Calculated properties

[DFT (r2SCAN)] Mg-Si co-doped wurtzite AlN with 16.7% Mg and 16.7% Si on the cation sites, (0001) film, +3% biaxial strain, one Al32Mg8Si8N48 SQS (remark: the same calculation in r2SCAN+rVV10 missed its lab check): ε∞,⊥ = 4.32, ε∞,∥ = 4.43